First-principles data

We ran r2SCAN meta-GGA on a free-standing [100] NW (diameter 0.62 nm) of HfN in Fm-3m (wire stoichiometry Hf$_{6}$N$_{6}$, 12 atoms in the 1D unit cell) and found that its share of the bulk's bonds lost in the ideal cut (bonds of up to 2.7 Å) is 28 % and its share of undercoordinated atoms in the ideal cut is 100 %.
When a free-standing 0.83 nm diameter [111] nanowire of Co in Fm-3m (31 atoms per repeat) is calculated with DFT (PBEsol), the share of the bulk's bonds lost in the ideal cut (bonds of up to 2.94 Å) is 29 % and the share of undercoordinated atoms in the ideal cut is 77 %.
When a free-standing [100] NW (diameter 0.75 nm) of Al$_{3}$Os$_{2}$ in I4/mmm (wire stoichiometry Al$_{6}$Os$_{4}$, 10 atoms in the 1D unit cell) is calculated with r2SCAN meta-GGA, the share of the bulk's bonds lost in the ideal cut (bonds of up to 3.2 Å) is 34 % and the share of undercoordinated atoms in the ideal cut is 90 %.
We ran r2SCAN meta-GGA on a free-standing [0001] NW (diameter 0.74 nm) of Re in P6$_{3}$/mmc (13 atoms per unit cell) and found that its share of the bulk's bonds lost in the ideal cut (bonds of up to 3.29 Å) is 35 % and its share of undercoordinated atoms in the ideal cut is 92 %.